Computed values

compound & method & result \\
\hline
MoP2(010) on a GdVO4(110) substrate & r2SCAN+rVV10 & shortest distance across the interface 1.66 Å; dipole potential step across the interface 0.211 eV \\
Fm-3m Ag(111) on Fm-3m Na2O(111) & r2SCAN+rVV10 & shortest distance across the interface 2.91 Å; dipole potential step across the interface 1.86 eV \\
Au(110) on a BaSiF6(11-20) substrate & r2SCAN+rVV10 & shortest distance across the interface 2.80 Å; dipole potential step across the interface 0.227 eV \\
Ag2O3(010) on a rhombohedral LaAlO3(01-12) substrate & r2SCAN+rVV10 & shortest distance across the interface 2.03 Å \\
Al(111) on a SrCaSn(001) substrate & r2SCAN+rVV10 & shortest distance across the interface 2.88 Å; dipole potential step across the interface 1.57 eV \\
CdTe(110) on a CaAl4O7(11-1) substrate & r2SCAN+rVV10 & shortest distance across the interface 2.23 Å \\
Ta(110) on a ZnGa2O4(110) substrate & r2SCAN+rVV10 & shortest distance across the interface 2.10 Å; dipole potential step across the interface 0.396 eV \\
Pd(111) on a K2PtCl6(110) substrate, lattice match 3 & r2SCAN+rVV10 & shortest distance across the interface 2.41 Å; dipole potential step across the interface -0.104 eV \\